Computed values

Formula & System & Method & Remark & Result \\
\hline
Cl substituting for Si at the coincidence interface of tetragonal MoSi2(110) with bcc Ta(110) & one solute atom per 1.06 nm², matched at 3:7 surface cells, rotated by 24.7°, Ta strained by 1.4% and -3.1% & DFT-r2SCAN & not checked against measurements; an idealized interface, with no sites tried inside the Ta; the conductor would break within itself first & segregation energy to the Ta free surface created by fracture, relative to a substitutional solute in bulk MoSi$_2$ (negative if bound) -6.18 eV \\
S substituted for Si at the coincidence interface of tetragonal MoSi$_2$(110) and the Ru(0001) surface & solute coverage 1 atom per 1.24 nm², 7:19 coincidence cell, 4.2° rotation, Ru strained 1.6% and 1.3% & DFT-r2SCAN & not checked against measurements; an idealized interface, with no sites tried inside the Ru; the conductor would break within itself first & segregation energy to the Ru free surface created by fracture, relative to a substitutional solute in bulk MoSi$_2$ (negative if bound) -3.35 eV \\
substitutional Si on an Mo site at the coincidence interface between tetragonal MoSi$_2$(110) and TiN(001) & 1 antisite/1.06 nm², 6:12 surface-cell match, twist angle 1.7°, strain in TiN of 2.7% and -3.8% & DFT-r2SCAN & not checked against measurements; an idealized interface, with no sites tried inside the TiN & antisite segregation energy to the free MoSi$_2$ fracture surface relative to a substitutional site in bulk MoSi$_2$ (negative if bound) -4.44 eV \\
substitutional Cu on Mo sites at the MoSi$_2$(110)/TaN(0001) interface (tetragonal MoSi$_2$, Ta-terminated WC-type TaN) & areal solute density 1/0.71 nm⁻², commensurate 4:9 surface cells, θ = 0.1°, ε(TaN) = 2.8%, 2.5% & DFT-r2SCAN & not checked against measurements; an idealized interface, with no sites tried inside the TaN; the host has moments that may be an artifact; the conductor would break within itself first & E$_{seg}$ at the TaN fracture surface vs. a bulk MoSi$_2$ substitutional site (negative = bound) -1.96 eV \\